Computed values

Task: estimate the DFT-r2SCAN result for Cu4 Fe1 S4 [No. 121] (ε_[001] = +1%, uniaxial) (remark: without LO-TO splitting).
Answer: top zone-centre optical mode 368 1/cm